Relaxed structures from a DFT study of these cases:
- Al on In's site with added F near the interface of amorphous HfO2 on amorphous In2O3
- Al on In's site near the interface of amorphous HfO2 on amorphous In2O3

They can include metastable forms and reference structures, such as a clean host or a free molecule. Learned potentials proposed many of the starting structures, and made any amorphous part.

A periodic cell (AlFHf40In51O158, net moment 1 μB), relaxed in HSE06:
251
Lattice="11 0 0 0 11 0 0 0 26.2338" pbc="T T T"
O 10.884 9.513 0.061
Hf 7.709 8.181 0.232
Hf 5.527 5.563 0.338
O 9.518 7.175 0.273
O 5.852 9.496 0.253
O 0.033 4.557 0.404
In 9.875 0.278 0.606
O 1.079 0.835 0.602
In 1.8 5.718 0.586
O 3.856 6.533 0.58
O 7.772 0.872 0.736
O 2.732 3.692 1.011
O 2.813 9.665 1.174
In 5.762 0.365 1.395
In 0.789 2.921 1.457
In 4.379 8.34 1.52
O 3.796 1.284 1.617
O 6.461 7.218 1.679
O 8.635 9.282 1.744
O 9.93 1.974 1.925
In 7.959 2.828 2.04
In 10.672 8.309 1.956
O 5.566 4.621 2.091
O 1.423 7.184 2.127
In 2.134 0.133 2.499
O 6.132 2.013 2.667
In 4.221 3.061 2.717
O 0.994 4.688 2.943
O 8.315 4.712 2.903
O 0.21 10.129 3.101
O 5.615 10.127 3.149
O 1.36 1.914 3.312
In 6.598 5.831 3.43
In 7.412 9.095 3.369
O 4.167 7.511 3.455
In 10.147 5.268 3.667
In 2.32 6.398 3.814
O 10.013 7.378 3.799
In 10.291 1.413 3.942
O 8.252 1.968 4.136
O 3.498 4.437 4.2
O 7.147 7.465 4.525
O 2.634 10.495 4.527
In 6.319 0.884 4.605
O 4.352 1.915 4.659
In 1.59 3.546 4.689
O 10.441 3.378 4.834
O 7.832 10.363 4.949
In 4.141 8.95 4.956
In 0.763 9.539 5.068
O 6.414 4.851 5.372
O 2.199 7.979 5.365
In 8.28 3.439 5.632
O 1.27 5.522 5.58
O 10.666 0.412 5.697
O 9.162 5.393 5.693
In 8.943 7.435 5.686
In 4.79 3.584 5.858
In 3.205 0.784 6.144
O 5.034 10.521 6.121
O 6.648 2.242 6.307
O 1.817 2.454 6.438
O 10.308 8.845 6.476
In 8.948 10.522 6.653
O 4.625 7.784 6.754
In 10.739 4.823 6.987
In 6.04 6.204 7.019
In 2.599 6.608 7.032
O 4.175 5.094 7.223
O 7.518 7.789 7.202
O 9.611 3.007 7.443
In 0.322 1.483 7.544
O 4.175 2.212 7.502
O 1.863 10.803 7.566
In 5.753 9.255 7.864
In 5.957 1.315 8.096
O 1.522 4.898 8.139
O 7.39 10.727 8.067
O 10.08 6.386 8.23
O 10.1 10.999 8.381
In 2.914 3.482 8.566
O 7.183 5.22 8.602
O 1.665 7.581 8.592
In 0.303 9.129 8.577
O 4.717 10.789 9.01
In 8.295 7.045 9.069
O 1.443 2.074 9.374
In 8.634 3.312 9.359
O 6.075 7.762 9.357
In 2.57 0.188 9.547
O 6.726 2.529 9.512
In 0.622 5.975 9.695
O 9.502 8.724 9.699
O 10.296 4.284 9.963
In 8.655 10.675 9.986
O 4.019 4.008 10.186
In 5.998 4.466 10.203
O 1.115 9.966 10.378
O 6.871 9.421 10.468
O 9.179 1.629 10.7
F 3.648 8.92 10.651
In 0.32 2.969 11.128
Al 6.263 7.632 11.149
In 5.102 10.439 11.15
O 3.527 0.757 11.299
O 1.591 4.754 11.328
O 7.953 6.953 11.286
O 0.36 7.195 11.338
O 7.669 4.018 11.433
O 5.391 6.104 11.397
In 9.611 8.218 11.843
In 3.571 5.235 11.925
In 1.854 8.716 11.875
O 8.796 10.13 12.161
In 7.761 2.081 12.273
O 6.403 0.512 12.374
O 5.625 8.645 12.511
O 1.093 1.919 12.747
In 3.23 2.021 12.849
O 2.695 6.976 12.786
O 10.233 4.104 12.941
In 8.367 5.289 12.942
O 4.456 3.616 13.003
In 0.588 5.791 13.002
O 0.162 9.097 13.306
O 3.156 9.463 13.416
O 9.653 6.889 13.5
In 7.04 9.883 13.586
In 10.153 10.853 13.658
O 9.269 1.694 13.865
O 7.062 3.087 14.022
Hf 4.258 7.874 14.096
O 1.614 4.219 14.213
O 4.279 5.837 14.281
Hf 0.166 2.855 14.478
O 7.026 5.621 14.488
O 3.772 1.115 14.625
Hf 5.426 4.191 14.758
O 8.802 9.42 14.782
In 2.283 10.615 14.845
O 6.078 8.261 14.965
O 0.523 0.723 15.084
O 0.761 6.478 15.066
O 6.956 0.334 15.228
Hf 10.484 8.009 15.231
Hf 2.552 5.546 15.531
Hf 8.009 2.258 15.616
O 9.628 3.703 15.609
O 1.147 9.089 15.739
O 3.621 3.819 15.924
O 3.312 7.454 15.938
O 9.093 6.605 16.222
Hf 7.028 6.91 16.159
Hf 4.958 0.728 16.29
O 5.978 2.688 16.301
O 3.774 10.04 16.341
O 0.958 2.658 16.533
O 9.277 0.902 16.575
O 5.704 5.431 16.618
Hf 8.176 10.178 16.651
O 9.918 9.096 17.029
Hf 9.36 4.863 17.255
Hf 2.397 8.719 17.266
Hf 0.193 1.004 17.391
O 2.01 5.22 17.434
O 7.179 8.55 17.381
O 8.071 3.324 17.482
O 6.366 0.039 17.609
O 3.684 1.323 17.716
Hf 2.643 3.22 17.662
Hf 6.28 4.119 17.983
O 1.398 10.48 17.992
O 0.853 7.564 18.122
O 7.632 5.728 18.227
O 4.443 3.618 18.569
O 10.685 4.59 18.692
O 8.551 10.259 18.841
O 1.504 1.803 18.926
O 10.09 1.646 19.022
Hf 10.266 8.696 19.001
Hf 6.549 9.751 19.113
O 3.208 9.107 19.164
Hf 1.315 5.924 19.334
Hf 2.933 0.229 19.393
O 5.857 7.934 19.483
O 2.16 3.977 19.66
O 3.234 6.326 19.7
O 9.045 7.384 19.831
O 4.954 10.755 19.96
Hf 0.243 3.058 20.111
O 6.192 4.546 20.1
Hf 7.173 6.486 20.208
Hf 8.969 0.639 20.423
O 10.577 10.091 20.399
Hf 4.126 3.771 20.534
O 7.232 1.857 20.613
O 0.481 7.615 20.602
Hf 4.061 7.792 20.566
O 3.704 1.789 20.77
O 7.212 10.305 21.044
O 0.305 5.037 21.144
O 2.012 10.814 21.228
O 9.614 2.55 21.318
O 8.479 5.227 21.273
Hf 5.652 0.847 21.543
O 5.498 6.711 21.55
Hf 7.472 3.571 21.815
Hf 9.916 6.639 21.849
Hf 0.901 9.218 21.845
O 1.122 2.58 21.967
O 3.218 4.767 22.018
O 7.845 7.64 22.019
O 5.4 2.928 22.145
O 2.793 8.157 22.094
O 9.278 0.217 22.385
O 10.033 8.61 22.687
O 4.284 0.034 22.765
Hf 2.501 1.159 22.821
Hf 8.048 9.625 22.896
Hf 1.327 4.534 22.993
O 6.492 4.839 23.205
O 0.693 6.556 23.159
Hf 10.245 1.86 23.257
Hf 6.496 6.854 23.39
O 6.796 0.353 23.533
O 8.212 2.796 23.485
Hf 4.464 4.439 23.634
O 6.16 8.886 23.618
O 0.815 0.636 23.707
O 3.045 2.861 23.849
O 9.278 6.32 23.913
O 1.172 9.085 23.905
O 10.763 3.729 23.972
O 4.584 6.469 24.03
Hf 2.637 7.352 24.048
O 2.497 5.273 24.504
Hf 5.039 10.349 24.549
Hf 10.476 7.926 24.724
O 8.573 9.051 24.823
O 3.127 0.468 24.904
O 3.543 8.961 24.935
O 9.412 1.177 25.014
Hf 7.48 1.799 25.097
In 9.442 4.784 25.351
O 6.891 6.594 25.445
O 4.996 3.937 25.53
O 5.516 1.166 25.605
O 1.278 7.377 25.624
Hf 1.829 10.102 25.645
In 3.583 2.273 25.902
O 7.919 3.579 26.177

A periodic cell (AlFHf40In51O158, net moment 1 μB), relaxed in HSE06:
251
Lattice="11 0 0 0 11 0 0 0 26.2338" pbc="T T T"
O 10.892 9.515 0.066
Hf 7.712 8.194 0.234
O 5.894 9.497 0.216
O 9.529 7.177 0.277
O 0.06 4.568 0.394
Hf 5.537 5.567 0.38
In 9.889 0.287 0.621
O 1.085 0.831 0.62
In 1.824 5.738 0.605
O 3.886 6.558 0.649
O 7.782 0.885 0.746
O 2.745 3.696 1.027
O 2.848 9.65 1.194
In 5.777 0.352 1.39
In 0.794 2.934 1.467
O 3.808 1.28 1.622
In 4.448 8.37 1.629
O 6.491 7.228 1.726
O 8.643 9.293 1.744
O 9.927 1.995 1.945
In 10.668 8.305 1.972
In 7.951 2.85 2.068
O 5.602 4.609 2.128
O 1.424 7.184 2.158
In 2.14 0.126 2.51
O 6.145 1.97 2.699
In 4.232 3.057 2.718
O 0.975 4.685 2.947
O 8.29 4.726 2.971
O 5.567 9.992 3.044
O 0.228 10.11 3.097
O 1.359 1.914 3.322
In 7.427 9.085 3.373
In 6.565 5.866 3.502
O 4.208 7.467 3.546
In 10.142 5.299 3.688
In 2.337 6.405 3.838
O 9.982 7.4 3.829
In 10.292 1.468 3.967
O 8.258 2.014 4.177
O 3.501 4.453 4.191
O 2.638 10.486 4.534
In 6.308 0.914 4.649
O 7.144 7.51 4.606
O 4.336 1.947 4.655
In 1.609 3.55 4.682
O 10.463 3.42 4.881
O 7.813 10.401 4.919
In 4.166 8.953 5.025
In 0.755 9.53 5.066
O 6.387 4.908 5.446
O 2.204 7.992 5.402
O 1.29 5.53 5.583
O 10.67 0.408 5.683
In 8.241 3.491 5.656
O 9.152 5.406 5.721
In 8.902 7.431 5.771
In 4.769 3.617 5.857
In 3.202 0.788 6.14
O 5.057 10.586 6.09
O 6.626 2.288 6.323
O 1.803 2.45 6.437
O 10.263 8.855 6.475
In 8.943 10.565 6.626
O 4.639 7.862 6.85
In 10.761 4.764 6.95
In 2.577 6.627 7.06
O 4.129 5.107 7.236
In 5.971 6.186 7.195
O 9.617 2.961 7.435
O 7.462 7.745 7.4
In 0.32 1.458 7.548
O 4.162 2.241 7.49
O 1.847 10.798 7.561
In 5.799 9.228 8.034
O 7.39 10.774 8.027
In 5.927 1.324 8.084
O 1.514 4.877 8.137
O 10.137 6.37 8.173
O 10.082 10.975 8.383
In 2.896 3.466 8.576
O 7.325 5.024 8.589
O 1.652 7.582 8.625
In 0.274 9.12 8.582
O 4.665 10.815 8.972
In 8.392 6.874 9.112
In 8.622 3.254 9.323
O 1.431 2.059 9.381
O 5.733 7.075 9.351
In 2.552 0.167 9.548
O 6.708 2.44 9.584
In 0.628 5.942 9.691
O 9.488 8.681 9.693
O 10.256 4.28 9.971
In 8.57 10.607 9.956
O 6.666 9.272 10.114
O 4.035 4.012 10.172
In 6.021 4.428 10.184
O 1.097 9.953 10.384
F 3.647 8.911 10.614
O 9.171 1.584 10.688
Al 6.247 7.656 11.017
In 0.276 2.935 11.118
In 5.126 10.426 11.103
O 7.925 6.955 11.213
O 3.529 0.724 11.295
O 1.576 4.712 11.316
O 0.35 7.159 11.336
O 5.382 6.099 11.387
O 7.654 4.011 11.45
In 9.601 8.187 11.829
In 1.853 8.692 11.85
In 3.545 5.188 11.912
O 8.74 10.078 12.119
In 7.74 2.057 12.241
O 6.402 0.481 12.35
O 5.653 8.635 12.438
O 1.086 1.901 12.735
O 2.711 6.956 12.735
In 3.225 1.988 12.836
O 10.228 4.072 12.938
O 4.452 3.589 12.988
In 8.367 5.229 12.978
In 0.572 5.76 12.99
O 0.141 9.078 13.285
O 3.148 9.434 13.404
O 9.623 6.86 13.479
In 7.025 9.856 13.577
In 10.135 10.835 13.616
O 9.257 1.67 13.845
O 7.06 3.072 14.009
Hf 4.262 7.847 14.048
O 1.607 4.204 14.207
O 4.269 5.812 14.252
Hf 0.168 2.825 14.473
O 7.006 5.601 14.486
O 3.764 1.097 14.618
Hf 5.416 4.17 14.753
O 8.803 9.413 14.768
In 2.276 10.594 14.831
O 6.077 8.243 14.922
O 0.757 6.472 15.034
O 0.514 0.701 15.066
O 6.949 0.317 15.219
Hf 10.473 8.001 15.218
Hf 2.545 5.538 15.521
Hf 8.003 2.241 15.603
O 9.625 3.685 15.597
O 1.137 9.073 15.73
O 3.616 3.811 15.916
O 3.311 7.45 15.897
O 9.083 6.586 16.202
Hf 7.02 6.9 16.15
Hf 4.953 0.716 16.286
O 5.973 2.677 16.29
O 3.765 10.035 16.34
O 0.961 2.64 16.523
O 9.275 0.893 16.569
O 5.694 5.424 16.613
Hf 8.177 10.168 16.643
O 9.907 9.069 17.021
Hf 9.356 4.848 17.247
Hf 2.399 8.708 17.253
Hf 0.191 0.995 17.389
O 2.006 5.216 17.424
O 7.159 8.546 17.356
O 8.063 3.314 17.469
O 6.365 0.035 17.604
O 3.684 1.318 17.712
Hf 2.642 3.215 17.662
Hf 6.277 4.116 17.98
O 1.393 10.467 17.985
O 0.855 7.557 18.119
O 7.631 5.721 18.219
O 4.441 3.616 18.566
O 10.683 4.584 18.685
O 8.551 10.25 18.832
O 1.505 1.797 18.922
O 10.09 1.642 19.017
Hf 10.269 8.691 19
O 3.213 9.1 19.149
Hf 6.548 9.748 19.109
Hf 1.313 5.921 19.335
Hf 2.934 0.221 19.389
O 5.862 7.929 19.476
O 2.159 3.975 19.655
O 3.232 6.323 19.699
O 9.043 7.382 19.826
O 4.955 10.745 19.962
Hf 0.245 3.055 20.111
O 6.192 4.544 20.096
Hf 7.174 6.482 20.211
Hf 8.97 0.635 20.422
O 10.575 10.091 20.398
Hf 4.128 3.769 20.536
O 7.234 1.857 20.616
O 0.48 7.616 20.603
Hf 4.064 7.791 20.561
O 3.712 1.787 20.762
O 7.217 10.304 21.039
O 0.307 5.037 21.143
O 2.018 10.813 21.222
O 9.619 2.544 21.318
O 8.48 5.223 21.275
Hf 5.653 0.846 21.544
O 5.503 6.714 21.549
Hf 7.47 3.57 21.822
Hf 0.902 9.224 21.849
Hf 9.916 6.639 21.856
O 1.133 2.588 21.963
O 3.223 4.763 22.023
O 7.851 7.633 22.021
O 5.401 2.927 22.147
O 2.791 8.159 22.085
O 9.275 0.217 22.384
O 10.036 8.61 22.69
O 4.287 0.041 22.769
Hf 2.503 1.159 22.824
Hf 8.05 9.625 22.896
Hf 1.331 4.535 22.998
O 6.49 4.84 23.211
O 0.693 6.555 23.167
Hf 10.246 1.858 23.258
Hf 6.497 6.856 23.399
O 6.803 0.352 23.539
O 8.212 2.798 23.492
Hf 4.464 4.442 23.65
O 6.162 8.888 23.601
O 0.81 0.633 23.68
O 3.049 2.859 23.862
O 9.278 6.322 23.92
O 1.178 9.086 23.907
O 10.765 3.729 23.971
O 4.582 6.476 24.023
Hf 2.642 7.356 24.041
O 2.503 5.278 24.51
Hf 5.047 10.345 24.554
Hf 10.484 7.931 24.732
O 8.581 9.048 24.822
O 3.12 0.459 24.916
O 3.555 8.958 24.923
O 9.42 1.18 25.021
Hf 7.488 1.803 25.109
In 9.455 4.789 25.36
O 6.878 6.605 25.464
O 5.519 1.174 25.609
O 4.993 3.957 25.552
O 1.302 7.397 25.637
Hf 1.853 10.068 25.675
In 3.583 2.268 25.911
O 7.93 3.586 26.195

A periodic cell (AlFHf40In51O158, charge -1), relaxed in HSE06:
251
Lattice="11 0 0 0 11 0 0 0 26.2338" pbc="T T T"
O 10.895 9.529 0.055
Hf 7.709 8.197 0.214
O 5.893 9.512 0.202
Hf 5.503 5.589 0.327
O 9.528 7.203 0.293
O 0.017 4.576 0.416
In 9.862 0.278 0.633
O 1.072 0.857 0.609
In 1.798 5.735 0.627
O 3.853 6.571 0.643
O 7.763 0.896 0.752
O 2.729 3.706 1.014
O 2.828 9.684 1.172
In 5.756 0.366 1.381
In 0.784 2.925 1.432
O 3.804 1.31 1.626
In 4.417 8.387 1.599
O 6.457 7.25 1.69
O 8.639 9.331 1.708
O 9.906 2.004 1.942
In 10.676 8.33 1.942
In 7.933 2.876 2.042
O 5.6 4.617 2.08
O 1.435 7.225 2.147
In 2.13 0.15 2.492
O 6.148 1.971 2.707
In 4.244 3.079 2.713
O 1.006 4.729 2.926
O 8.279 4.758 2.934
O 5.487 9.968 2.999
O 0.226 10.136 3.078
O 1.355 1.945 3.296
In 7.38 9.137 3.305
In 6.537 5.896 3.454
O 4.202 7.467 3.527
In 10.144 5.308 3.621
In 2.334 6.434 3.826
O 10.008 7.408 3.779
In 10.283 1.522 3.96
O 8.256 2.103 4.196
O 3.523 4.472 4.178
O 7.144 7.548 4.518
O 2.637 10.547 4.532
In 6.341 0.987 4.677
O 4.376 1.991 4.689
In 1.636 3.572 4.657
O 7.846 10.475 4.801
O 10.502 3.468 4.852
In 4.155 8.999 4.955
In 0.767 9.58 5.045
O 6.382 4.96 5.422
O 2.196 8.037 5.374
O 1.334 5.56 5.582
O 10.695 0.464 5.666
In 8.242 3.576 5.659
O 9.185 5.456 5.67
In 8.914 7.48 5.659
In 4.774 3.667 5.88
O 5.05 10.612 6.046
In 3.242 0.823 6.173
O 6.659 2.36 6.372
O 1.864 2.468 6.408
O 10.273 8.897 6.439
In 8.967 10.597 6.55
O 4.608 7.915 6.806
In 10.795 4.819 6.904
In 2.57 6.702 7.056
O 4.116 5.168 7.225
In 5.955 6.253 7.165
O 7.493 7.768 7.239
O 9.654 3.039 7.4
In 0.349 1.535 7.535
O 4.244 2.318 7.57
O 1.839 10.834 7.589
O 7.352 10.72 7.797
In 5.784 9.277 7.938
In 6.029 1.366 8.121
O 1.541 4.918 8.143
O 10.104 6.357 8.172
O 10.054 0.089 8.361
O 7.299 4.934 8.516
O 1.603 7.642 8.616
In 0.27 9.228 8.593
In 2.994 3.584 8.651
O 4.661 10.912 8.936
In 8.368 7.043 8.993
In 8.575 3.415 9.246
O 5.861 7.013 9.259
O 1.506 2.13 9.354
In 2.572 0.236 9.568
O 7.392 1.731 9.655
In 0.582 5.945 9.672
O 9.466 8.795 9.657
In 8.507 10.763 9.888
O 10.246 4.256 9.966
O 6.642 9.401 9.96
O 4.256 4.2 10.166
In 6.089 5.095 10.283
O 1.091 10.043 10.431
F 3.682 8.993 10.631
Al 6.204 7.831 10.854
In 5.193 10.615 11.049
In 0.269 2.898 11.1
O 7.828 6.989 11.053
O 9.632 1.398 11.154
O 1.579 4.631 11.241
O 3.564 0.866 11.286
O 7.597 4.036 11.322
O 0.274 7.162 11.291
O 5.178 6.512 11.754
In 9.506 8.167 11.807
In 1.786 8.659 11.822
In 3.501 5.096 11.941
O 8.68 10.056 12.089
In 7.835 2.11 12.222
O 5.796 8.883 12.279
O 6.43 0.629 12.365
O 2.561 6.848 12.64
O 1.047 1.763 12.722
In 10.426 0.171 12.876
In 3.192 1.983 12.945
O 10.235 4.014 12.915
O 4.449 3.58 13.038
In 0.572 5.71 12.967
In 8.397 5.084 13.069
O 0.059 9.201 13.229
O 3.166 9.288 13.335
O 9.623 6.805 13.41
Hf 4.468 7.703 13.434
In 7.081 9.968 13.565
O 9.274 1.617 13.898
O 7.214 3.276 13.996
O 1.623 4.101 14.16
O 6.856 5.824 14.191
O 4.186 5.867 14.319
Hf 0.178 2.757 14.549
O 3.764 0.974 14.612
Hf 5.424 4.263 14.763
O 5.802 8.343 14.794
In 2.28 10.432 14.81
O 8.422 8.919 14.91
O 0.723 6.444 14.981
O 0.586 0.663 15.057
O 6.986 0.322 15.21
Hf 10.43 7.999 15.178
Hf 8.021 2.21 15.59
O 9.646 3.669 15.613
Hf 2.508 5.583 15.594
O 1.167 8.937 15.718
Hf 7.043 7.129 15.831
O 3.644 3.876 15.956
O 5.96 2.665 16.201
O 9.066 6.539 16.171
Hf 4.923 0.681 16.304
O 3.303 7.18 16.437
O 3.69 10.033 16.435
O 0.961 2.602 16.539
O 5.984 5.45 16.514
O 9.266 0.853 16.575
Hf 8.159 10.124 16.633
O 9.913 9.078 16.983
Hf 9.329 4.842 17.278
O 7.079 8.513 17.333
Hf 2.405 8.639 17.313
Hf 0.186 0.924 17.355
O 8.049 3.264 17.443
O 1.838 5.095 17.439
O 6.361 0.004 17.582
O 3.692 1.318 17.731
Hf 2.632 3.197 17.67
Hf 6.306 4.133 17.958
O 0.793 7.501 18.148
O 1.287 10.399 18.086
O 7.73 5.584 18.403
O 4.445 3.665 18.542
O 10.629 4.528 18.741
O 8.527 10.193 18.826
O 1.497 1.759 18.911
O 10.086 1.581 19.015
Hf 10.278 8.688 18.989
Hf 6.521 9.712 19.099
O 3.179 9.068 19.235
Hf 1.279 5.869 19.332
Hf 2.9 0.193 19.389
O 5.858 7.9 19.524
O 2.15 3.923 19.672
O 3.208 6.253 19.714
O 9.059 7.376 19.849
O 4.945 10.753 19.921
Hf 0.23 3.004 20.097
O 6.169 4.515 20.124
Hf 7.191 6.452 20.222
Hf 8.96 0.6 20.416
O 10.545 10.061 20.427
Hf 4.121 3.771 20.519
O 7.227 1.836 20.617
O 0.485 7.598 20.625
Hf 4.044 7.721 20.575
O 3.707 1.775 20.754
O 7.192 10.284 21.035
O 0.303 5.013 21.159
O 2.001 10.805 21.238
O 9.612 2.509 21.313
O 8.473 5.21 21.329
Hf 5.626 0.837 21.508
O 5.488 6.662 21.587
Hf 7.454 3.549 21.819
Hf 0.898 9.196 21.848
Hf 9.921 6.629 21.854
O 1.113 2.552 21.979
O 3.217 4.749 22.027
O 7.848 7.627 22.031
O 2.799 8.121 22.113
O 5.388 2.907 22.154
O 9.265 0.2 22.391
O 10.037 8.594 22.7
O 4.287 0.027 22.759
Hf 2.499 1.146 22.826
Hf 8.038 9.608 22.89
Hf 1.326 4.516 22.995
O 6.492 4.807 23.24
O 0.683 6.536 23.181
Hf 10.246 1.833 23.254
Hf 6.507 6.829 23.396
O 8.22 2.78 23.488
O 6.804 0.328 23.557
Hf 4.462 4.424 23.639
O 6.156 8.861 23.615
O 0.82 0.614 23.725
O 3.037 2.852 23.857
O 9.269 6.315 23.933
O 1.177 9.065 23.909
O 10.767 3.702 23.983
O 4.6 6.446 24.094
Hf 2.642 7.336 24.064
O 2.497 5.263 24.508
Hf 5.05 10.337 24.547
Hf 10.48 7.917 24.731
O 8.581 9.046 24.816
O 3.135 0.466 24.908
O 3.543 8.958 24.93
O 9.416 1.162 25.027
Hf 7.483 1.78 25.093
In 9.44 4.757 25.332
O 4.979 3.943 25.549
O 6.901 6.589 25.461
O 5.51 1.176 25.606
O 1.282 7.372 25.641
Hf 1.837 10.097 25.637
In 3.578 2.278 25.903
O 7.921 3.571 26.179

A periodic cell (AlFHf40In51O158, charge -1), relaxed in HSE06:
251
Lattice="11 0 0 0 11 0 0 0 26.2338" pbc="T T T"
O 10.888 9.526 0.062
Hf 5.501 5.585 0.327
O 9.516 7.209 0.313
Hf 7.711 8.191 0.252
O 5.841 9.513 0.262
O 0.005 4.554 0.396
In 9.854 0.279 0.635
O 1.065 0.859 0.604
O 3.83 6.549 0.611
O 7.764 0.874 0.734
In 1.767 5.722 0.668
O 2.722 3.701 1.01
O 2.817 9.705 1.166
In 5.766 0.388 1.401
In 0.771 2.919 1.434
In 4.369 8.366 1.529
O 3.804 1.312 1.624
O 6.441 7.26 1.689
O 8.648 9.34 1.74
O 9.899 1.993 1.952
In 7.952 2.911 2.047
In 10.688 8.349 1.972
O 5.589 4.663 2.088
O 1.458 7.255 2.156
In 2.135 0.163 2.502
O 6.153 2.048 2.659
In 4.242 3.106 2.695
O 1.002 4.753 2.887
O 8.31 4.814 2.867
O 0.257 10.132 3.1
O 5.653 10.194 3.179
O 1.346 1.954 3.298
In 6.588 5.926 3.443
In 7.463 9.19 3.393
O 4.208 7.581 3.492
In 10.151 5.336 3.635
In 2.358 6.479 3.838
O 10.017 7.437 3.811
In 10.272 1.55 3.991
O 8.247 2.138 4.19
O 3.517 4.517 4.159
O 2.68 10.547 4.526
In 6.332 0.972 4.617
O 4.357 2.007 4.644
In 1.632 3.606 4.636
O 7.175 7.568 4.551
O 10.502 3.502 4.832
O 7.892 10.489 4.94
In 4.204 9.025 5.005
In 0.804 9.598 5.076
O 6.389 4.973 5.381
O 2.252 8.051 5.406
O 1.326 5.588 5.558
O 10.703 0.46 5.671
In 8.2 3.59 5.707
O 9.177 5.461 5.666
In 8.941 7.488 5.733
In 4.774 3.685 5.841
In 3.239 0.853 6.137
O 5.101 10.636 6.121
O 6.611 2.344 6.314
O 1.833 2.491 6.377
O 10.32 8.901 6.468
In 8.997 10.61 6.652
O 4.681 7.924 6.845
In 10.781 4.824 6.903
In 2.612 6.665 7.05
O 4.168 5.178 7.207
In 6.024 6.26 7.165
O 7.519 7.839 7.313
O 9.695 2.97 7.361
In 0.384 1.498 7.524
O 4.168 2.326 7.499
O 1.897 10.846 7.535
In 5.853 9.331 7.939
In 5.936 1.408 8.088
O 1.533 4.895 8.101
O 10.159 6.431 8.142
O 7.452 10.892 8.062
O 7.527 4.928 8.28
O 10.154 0.011 8.394
In 2.92 3.524 8.626
O 1.689 7.588 8.627
In 0.282 9.098 8.578
O 4.671 10.9 8.956
In 8.363 6.903 9.058
In 8.666 3.272 9.203
O 1.469 2.092 9.373
O 6.026 6.676 9.384
In 2.561 0.2 9.547
O 6.735 2.545 9.552
In 0.627 5.931 9.667
O 9.475 8.714 9.66
O 10.244 4.313 9.936
O 6.582 9.184 9.942
In 8.632 10.675 9.947
In 6.121 4.61 9.969
O 4.144 4.199 10.122
O 1.155 9.919 10.362
F 3.741 8.839 10.637
O 9.22 1.69 10.656
Al 6.238 7.637 10.93
In 5.176 10.475 11.032
In 0.207 2.943 11.121
O 7.946 6.979 11.221
O 3.527 0.716 11.322
O 1.586 4.638 11.253
O 0.334 7.14 11.299
O 7.557 4.155 11.423
In 9.624 8.208 11.801
In 1.88 8.631 11.829
In 3.545 5.13 11.902
O 5.179 6.517 11.908
O 8.856 10.136 12.049
O 6.538 0.554 12.161
In 7.755 2.204 12.185
O 5.878 8.843 12.333
O 0.99 1.832 12.717
O 2.578 6.821 12.742
In 3.128 1.953 12.889
O 10.188 4.096 12.906
In 8.35 5.339 12.93
O 4.369 3.554 13.023
In 0.598 5.734 12.984
O 0.222 9.091 13.263
O 3.274 9.269 13.348
O 9.643 6.911 13.473
Hf 4.545 7.661 13.528
In 7.136 10.003 13.506
In 10.251 10.88 13.56
O 9.251 1.665 13.831
O 7.013 3.036 13.999
O 1.581 4.141 14.194
O 6.977 5.571 14.45
O 4.243 5.815 14.375
Hf 0.148 2.806 14.496
O 3.752 0.984 14.597
O 8.844 9.454 14.723
Hf 5.372 4.142 14.768
O 6.056 8.167 14.812
In 2.338 10.395 14.789
O 0.728 6.428 15.048
O 0.592 0.636 15.062
O 6.928 0.297 15.192
Hf 10.466 7.979 15.214
Hf 7.982 2.224 15.578
O 9.602 3.676 15.587
Hf 2.529 5.564 15.589
O 1.167 8.979 15.749
O 3.578 3.783 15.94
Hf 6.945 6.89 16.084
O 9.025 6.577 16.183
Hf 4.912 0.667 16.298
O 5.944 2.631 16.289
O 3.305 7.217 16.375
O 3.728 9.997 16.42
O 9.262 0.869 16.544
O 0.918 2.589 16.529
O 5.724 5.355 16.613
Hf 8.167 10.141 16.613
O 9.886 9.046 17.008
Hf 9.323 4.841 17.241
O 7.109 8.533 17.312
Hf 2.406 8.635 17.323
Hf 0.169 0.93 17.38
O 8.05 3.284 17.448
O 1.873 5.098 17.449
O 6.366 0.021 17.582
O 3.649 1.277 17.723
Hf 2.603 3.172 17.66
Hf 6.267 4.065 17.99
O 0.793 7.5 18.147
O 1.286 10.399 18.092
O 7.628 5.665 18.265
O 4.415 3.583 18.566
O 10.61 4.537 18.718
O 8.529 10.215 18.822
O 1.472 1.757 18.922
O 10.062 1.589 19.015
Hf 10.265 8.681 18.997
Hf 6.525 9.723 19.086
O 3.178 9.073 19.238
Hf 1.273 5.865 19.329
Hf 2.889 0.188 19.398
O 5.845 7.907 19.497
O 2.129 3.921 19.68
O 3.196 6.271 19.707
O 9.034 7.364 19.83
O 4.946 10.757 19.923
Hf 0.209 3.012 20.1
O 6.167 4.511 20.109
Hf 7.166 6.454 20.199
Hf 8.95 0.595 20.422
O 10.53 10.056 20.436
Hf 4.097 3.74 20.528
O 7.215 1.833 20.614
O 0.461 7.594 20.627
Hf 4.037 7.726 20.58
O 3.675 1.755 20.784
O 7.191 10.278 21.035
O 0.281 5.01 21.15
O 1.984 10.788 21.248
O 9.596 2.509 21.316
O 8.456 5.208 21.297
Hf 5.627 0.822 21.521
O 5.494 6.672 21.569
Hf 7.448 3.545 21.819
Hf 9.901 6.625 21.855
Hf 0.885 9.185 21.859
O 1.097 2.545 21.977
O 3.209 4.749 22.017
O 7.84 7.625 22.026
O 5.382 2.901 22.146
O 2.783 8.111 22.118
O 9.254 0.197 22.399
O 10.021 8.59 22.712
O 4.277 0.006 22.762
Hf 2.496 1.141 22.82
Hf 8.031 9.604 22.9
Hf 1.316 4.516 22.987
O 6.482 4.81 23.229
O 0.665 6.529 23.175
Hf 10.242 1.828 23.255
Hf 6.505 6.829 23.4
O 6.79 0.328 23.547
O 8.212 2.781 23.489
Hf 4.448 4.429 23.636
O 6.148 8.861 23.628
O 0.817 0.606 23.732
O 3.036 2.847 23.849
O 9.247 6.31 23.934
O 1.164 9.052 23.924
O 10.756 3.701 23.969
O 4.592 6.453 24.074
Hf 2.626 7.329 24.078
O 2.497 5.255 24.486
Hf 5.036 10.337 24.555
Hf 10.464 7.91 24.746
O 8.56 9.044 24.832
O 3.132 0.47 24.902
O 3.528 8.954 24.948
O 9.416 1.17 25.027
Hf 7.477 1.778 25.098
In 9.429 4.74 25.319
O 4.977 3.942 25.544
O 6.891 6.602 25.465
O 5.508 1.169 25.603
O 1.254 7.331 25.645
Hf 1.819 10.12 25.632
In 3.578 2.277 25.902
O 7.909 3.568 26.173
